Simulation summary

## the reaction Si2Cl6* → SiCl2SiCl3* + Cl* on Si-terminated tetragonal MoSi2(112) precovered with 9.7 O per nm², 1.24 nm² cell
optB88-vdW//rev-vdW-DF2 results
remark: not checked against measurements; the surface itself rearranges; the layer rearranges into a lower form than its reference; the layer has a lower arrangement that the search missed; the search may have missed a lower arrangement of the layer; may include a further rebuilding of the surface
ΔE_rxn (species adsorbed separately): -1.24 eV

## the reaction CCHCHCCCHO* → CCHCHCCCO* + H* on Mo(111)
r2SCAN+rVV10//rev-vdW-DF2 results
remark: not checked against measurements
ΔE_rxn (species adsorbed separately): -0.35 eV

## reaction Ti(CH3CH(CH2)CH3)(N(CH3)2)2Cl* + H* → Ti(N(CH3)2)2Cl* + CH3CH(CH3)CH3* on Al-terminated Al3Ti(110)
r2SCAN+rVV10//rev-vdW-DF2 results
remark: this method puts whole depositions too far uphill
ΔE_rxn (species adsorbed separately): -0.96 eV

## CH2N* → CH2* + N* on Al/Co-terminated CoAl(110)
RPBE//rev-vdW-DF2 results
remark: not checked against measurements
ΔE_rxn (species adsorbed separately): 0.49 eV

## Si(100)-(2×1) with H-Si-Si-H surface dimers, reaction Si-H* + MoOCl4 → Si-MoOCl3* + HCl (ligand exchange on a hydrogen-ended surface), A = 1.18 nm² per surface cell
HSE06-D3(BJ)//r2SCAN+rVV10 results
remark: not checked against measurements
net reaction energy including product desorption, from separated reactants to separated products: -0.42 eV
overall reaction energy at the best site found, separated reactants to separated products: -0.39 eV
E_rxn with the gaseous product still adsorbed, relative to the separated reactants: -0.54 eV
ΔE_des of the gaseous product: 0.12 eV

## reaction Rh(Cp)* + O* → Rh* + cyclo[CH(O)CHCHCHCH]* on Rh(111)
rev-vdW-DF2 results
remark: this method puts whole depositions too far uphill
ΔE_rxn (species adsorbed separately): 1.06 eV

## a-Si2N2O with coverages of 1.7 nm⁻² for NH2, 3.4 nm⁻² for OH and 3.4 nm⁻² for NH, etch step (*N)(*O)2Si(NH2) + HF(g) + H2O(g) → (*N)(*O)2SiF + H2O(g) + NH3(g) (HF replacing NH2, with H2O as the proton's relay), at the silicon atom that originally has 1.63 and 1.64 Å Si-O bonds and 1.71 and 1.72 Å Si-N bonds, losing the 1.71 Å bond, 1.18 nm² per cell
r2SCAN+rVV10 results
remark: not checked against measurements; its edge-sharing tetrahedra may be unusually reactive; one patch of a glass that a learned potential made; one site of one small amorphous model; the surface is metastable, as it has a lower form
reaction energy ΔE_r (free reactants → free products): -0.91 eV
energy of reaction from infinitely separated reactants to surface-bound products prior to desorption: -2.17 eV
energy cost of releasing both volatile products from the surface into the gas phase: 1.25 eV

## reaction Ir(hfac)* + H* → Ir* + Hhfac* on Ir(211), Hhfac: hexafluoroacetylacetone (enol), hfac: hexafluoroacetylacetonate
optB88-vdW//rev-vdW-DF2 results
remark: this method puts whole depositions too far uphill
ΔE_rxn (species adsorbed separately): 0.38 eV

## Ru(0001) surface reaction step RuCl4(s) + Si(CH3)3(s) → RuCl3(s) + SiCl(CH3)3(s), with (s) denoting an adsorbed surface species
rev-vdW-DF2 results
remark: this method puts whole depositions too far uphill
ΔE_rxn (species adsorbed separately): 1.16 eV

## MoO(OH)Cl2(a) → MoO2Cl2(a) + H(a) on the Si-terminated (110) face of Mo3Si
optB88-vdW//rev-vdW-DF2 results
remark: this method puts whole depositions too far uphill
ΔE_rxn (species adsorbed separately): 0.04 eV

## HfO2 in the amorphous state, reaction Hf-O + HF → Hf-F + H-O of one molecule with one Hf-O bond, for a single typical 2.25 Å bond, target Hf 7-fold coordinated by O, leaving O 4-fold by Hf at 94°, 102° and 125° to the bond
PBE0-D3(BJ) on r2SCAN+rVV10 geometries results
remark: the same calculation in r2SCAN+rVV10 missed its lab check on reaction energies; a learned potential made the glass; other bonds change too; the search is unsure in glasses with a metal; the molecule splits at another bond first
overall reaction energy from the free gas molecule and guest-free glass to the product (negative if downhill): -0.40 eV

## a-WO3 with 4.1 OH/nm² (W native oxide model), reaction OH* + EtOH → OEt* + H2O (EtOH = ethanol), A = 1.46 nm² per cell
r2SCAN+rVV10 results
remark: not checked against measurements; one patch of a glass that a learned potential made
net reaction energy with reactants and products at infinite separation: -0.17 eV

## a-SiO2 with an OH site density of 4.1 sites/nm², reaction O-[C4H12NSi]* + HfCp2Cl2 → O-Hf(C5H5)2Cl* + [C4H12NSi]Cl (HfCp2Cl2 = dichlorobis(cyclopentadienyl)hafnium) at a full inhibitor layer of bis(dimethylamino)dimethylsilane (bound by SiMe2(NMe2)2 + H* → SiC4H12N* + C2H7N; 2.1 per nm²), less one molecule per cell,, A = 1.45 nm² per cell
r2SCAN+rVV10 results
remark: not checked against measurements; one patch of a glass that a learned potential made; the reference layer relaxed to a lower form; the slab has a lower form
ΔE_r for forming the adsorbed products from the non-interacting reactants: 0.07 eV
net reaction energy with reactants and products at infinite separation: 0.24 eV

## bond scission of adsorbed CH2CNC that gives CH2C* and CN* on the Al-terminated (100) surface of RuAl
optB88-vdW//rev-vdW-DF2 results
remark: not checked against measurements
ΔE_rxn (species adsorbed separately): -0.19 eV

## the reaction WOCl4* + Si(CH3)3* → WOCl3* + SiCl(CH3)3* on W(110)
r2SCAN+rVV10//rev-vdW-DF2 results
remark: this method puts whole depositions too far uphill
ΔE_rxn (species adsorbed separately): 0.53 eV

## CH3CH2CH2(a) → CH3CHCH2(a) + H(a) on the Al-terminated (110) face of Al3Ta
rev-vdW-DF2 results
remark: not checked against measurements
ΔE_rxn (species adsorbed separately): 0.79 eV